DFT results

Formula, Symmetry, Case, Theory, Remark, Result
(11-20)-oriented SrHSBr surface, "P6_3mc, #186", 4.7 Å slab, HSE, doubtful: it includes the strain energy of another functional's geometry, surface energy 0.3 J/m2
La2AgSi3, "Fmmm, #69", "neutral Si-site vacancy (site 1 of 2), 24-atom supercell", HSE, -, density of states within about 0.4 eV of the Fermi level 0.421 states/eV per atom
BaSc2Pt2, "I4/mmm, #139", "Zr dopant on a Sc site, 1-in-10 replacement", PET-OMAD-S (machine-learned potential), -, substitution energy 0.4 eV
Al3BAsP3, "Cm, #8", -, PET-MAD-S 1.6 (machine-learned potential), -, bulk modulus 90 GPa
(100)-oriented LaPd2SbP surface, "P4/nmm, #129", 6.7 Å slab, r²SCAN, -, surface energy 1.0 J/m2
Ta2W4Mo, "R-3m, #166", -, HSE, -, density of states within about 0.4 eV of the Fermi level 0.315 states/eV per atom
Ta3V7Ge6, "P-62m, #189", -, r2SCAN+SOC, -, density of states within about 0.4 eV of the Fermi level 0.619 states/eV per atom
MnSnSe4, "P2/m, #10", "two-dimensional structure, 2L", r2SCAN+rVV10, doubtful, work function 5.9 eV
Cr, "Pm-3n, #223", "Y on a lattice site (12-fold site), 1-in-32 replacement", GGA-PBEsol, -, substitution energy 4.3 eV
Zr3Ti3Ta2N2, "Fmmm, #69", -, GGA-PBEsol, -, density of states within about 0.4 eV of the Fermi level 0.804 states/eV per atom; shear modulus (Hill average) 87.49 GPa; Young's modulus (Hill average) 225.3 GPa; highest zone-centre vibration of the computed cell 614.8 cm⁻¹; Poisson's ratio (Hill average) 0.287; longitudinal speed of sound in a polycrystal 5.882 km/s
(010)-oriented Cd2HgS2Se surface, "Imm2, #44", 8.4 Å slab, HSEsol, -, electron affinity 4.3 eV
KRuO3, "P2_1/c, #14", -, r2SCAN+D3(BJ)-ATM, doubtful, hole mass (harmonic mean over directions) 5.167 m_e
CsRbSr2Sb2, "P4mm, #99", -, r2SCAN+D4, -, mean electron effective mass 0.25 m_e
Ti3Ir2Ge3, P-62m, "Si substituting for Ge, 1 in 9", MACE-MPA-0 (machine-learned potential), -, substitution energy -0.3 eV
YPd7Si2, I4/mmm, "(100) surface, 8.0 Å film", r2SCAN+D3(BJ), doubtful: it includes the strain energy of another functional's geometry, surface energy 1.9 J/m2
(001)-oriented CaIrGaAl surface, "C2/m, #12", 7.1 Å slab, PET-OMAD-S (machine-learned potential), -, surface energy 1.0 J/m2